compound, case, method, remark, result
Si + Sb system (two neutral atoms in free space), "lowest electronic state found, the interaction energy over the bare nuclei's repulsion", scalar-relativistic r2SCAN, not checked against measurements, screening function at an interatomic distance of 1.3 Å 0.00433; screening function at an interatomic distance of 1.4 Å 0.00306; screening function at an interatomic distance of 1.5 Å 0.00206; screening function at an interatomic distance of 1.6 Å 0.00127; screening function at an interatomic distance of 1.8 Å 0.000210; screening function at an interatomic distance of 2 Å -0.000347
interstitial N atom at the (101) twin interface of TiSi2 (C54), "one solute atom per 0.80 nm², with a the shortest axis and c the longest", RPBE, not checked against measurements, "minimum segregation energy over all sites, referenced to an interstitial site in bulk TiSi2 (negative = attractive) -0.38 eV"
the reaction 1/2 [NiCl2]2(g) + 3/2 SiH4(g) → NiSi(s) + 1/2 SiCl4(g) + 3 H2(g), -, optB88-vdW//rev-vdW-DF2, "this method missed its lab check, putting depositions too far uphill", "electronic energy of reaction -3.41 eV; free energy change of the reaction at 200 °C, 1 bar of each gas -3.96 eV; free energy change of the reaction at 300 °C, 1 bar of each gas -4.06 eV; free energy change of the reaction at 400 °C, 1 bar of each gas -4.17 eV"
tetragonal (P42/nmc) HfO2 with Sn on 6.25% of the cation sites, "clamped to the polar phase's (111) plane at -2% biaxial strain, in its own lowest orientation, one quasi-random Hf30Sn2O64 cell", r2SCAN+rVV10, "the tetragonal cell is distorted, and is tetragonal only on average", "cell volume normalised by the number of cation sites 33.94 Å^3; σin-plane, mean (+ tensile, − compressive) 2.5 GPa"